First-principles data

Ge2Si2N4SO (Cm) by PBE => mean distance from O to its 2 nearest neighbours 1.664 Å, mean distance from S to its 2 nearest neighbours 2.192 Å
monoclinic Al2In2S5O (C2, monoclinic) by PBEsol => mean distance from O to its 2 nearest neighbours 2.046 Å, mean distance from S to its 2 nearest neighbours 2.401 Å